Calculated properties

Al4 As4 Cd1 Se1 (space group R3m, rhombohedral); DFT-HSE06; calculated band gap 2.2 eV